DFT results

At the r2SCAN+rVV10 level, lithium hexafluorogermanate (#136) (remark: without LO-TO splitting) shows a highest-frequency Γ mode without LO–TO splitting of 680 cm-1.